Task: estimate the ωB97X-D3(BJ) result for gaseous RuI2(CO)3 (name: tricarbonyldiiodoruthenium).
Answer: r(Ru-I) (center to ligand) 2.609 Å, length of the shortest bond between central Ru and ligand C 1.813 Å, maximum Ru–C distance (central atom to ligand) 1.970 Å, smallest carbon–ruthenium–carbon angle 91 deg, largest C–Ru–C bond angle 179 deg and narrowest C–Ru–I angle 90 deg

Task: estimate the ωB97X-D3(BJ) result for gaseous RuI(CO)2 (name: dicarbonyliodoruthenium).
Answer: Ru–I distance 2.566 Å, length of the shortest bond between central Ru and ligand C 1.824 Å, maximum Ru–C distance (central atom to ligand) 1.886 Å, C–Ru–C angle 88 deg, narrowest C–Ru–I angle 107 deg and widest angle at ruthenium between Ru–C and Ru–I bonds 165 deg

Task: estimate the PBE0-D3(BJ) result for gaseous RuI (remark: spin-orbit coupling is treated only roughly).
Answer: Ru-I bond distance, center to ligand 2.565 Å, IAO net atomic charge on the central ruthenium atom 0.42 e and Bader charge of the central Ru atom 0.42 e

Q: What does ωB97X-D3(BJ) give for gaseous RuI(CO)2⁻ (singlet, anion of: dicarbonyliodoruthenium)?
A: The Ru–I distance is 2.638 Å, the r(Ru-C) (center to ligand) is 1.790 Å, the C–Ru–C angle is 83 deg, the narrowest C–Ru–I angle is 135 deg and the widest angle at ruthenium between Ru–C and Ru–I bonds is 142 deg.